DFT results

O impurity in 3-µm-thick silicon with a doping concentration of 4 × 10¹⁴ cm⁻³ by VASP (PBE, full mesh) => first level above the valence band edge 0.900 eV, energy of the last level below the conduction-band edge 0.254 eV, log₁₀ Jd -19.5 A/cm²